## LaTi5Al4 [P4/mmm]
HSE06 results
density of electronic states g(E) within roughly 0.2 eV on either side of the Fermi level: 0.640 states/eV per atom

## hexagonal W-Pt-Cu compound WPtCu [P-6m2, No. 187], fixed NbPtCu cell
SCAN+rVV10 results
density of electronic states g(E) within roughly 0.2 eV on either side of the Fermi level: 0.371 states/eV per atom
⟨v_F⟩: 6.202 10⁵ m/s

## ZrTiSnSe6 [P3m1]
vdW-DF3-opt1 results
density of electronic states g(E) within roughly 0.2 eV on either side of the Fermi level: 0.138 states/eV per atom

## LaTi2Ga2 [I4/mmm], on the lattice of LaSc2Ga2
rVV10 results
density of electronic states g(E) within roughly 0.2 eV on either side of the Fermi level: 1.073 states/eV per atom
spin polarisation near the Fermi level: 16.05 %
largest on-site spin moment: 0.725 μ_B

## LaCoZn [P-6m2]
r²SCAN+SOC results
remark: doubtful: a missing or small moment may come from starting with too little spin, or none
density of electronic states g(E) within roughly 0.2 eV on either side of the Fermi level: 0.781 states/eV per atom

## hexagonal Mg-Ni-In compound MgNi2In [P63/mmc, No. 194]
r²SCAN+rVV10 results
density of electronic states g(E) within roughly 0.2 eV on either side of the Fermi level: 0.590 states/eV per atom

## CuAlTe2 [R3m], +3% uniaxial strain along [1-100]
GGA-PBEsol results
density of electronic states g(E) within roughly 0.2 eV on either side of the Fermi level: 0.106 states/eV per atom
strain energy per atom: 4.092 meV/atom
tension-positive uniaxial stress: 1.713 GPa

## cubic vanadium iridium antimonide (VIrSb) [F-43m, No. 216], under 2.5 GPa pressure
r²SCAN results
density of electronic states g(E) within roughly 0.2 eV on either side of the Fermi level: 0.614 states/eV per atom
⟨v_F⟩: 2.373 10⁵ m/s
spin polarisation near the Fermi level: 100 %
largest on-site spin moment: 1.186 μ_B